DFT results

When hcp rhodium metal (+1% uniaxial strain along [0001], other dimensions held) is calculated with GGA-PBE, the mean nearest-neighbour (NN) spacing is 2.716 angstrom, the shortest Rh–neighbor distance in the first coordination shell is 2.716 angstrom and the longest Rh bond length in the first coordination shell is 2.724 angstrom.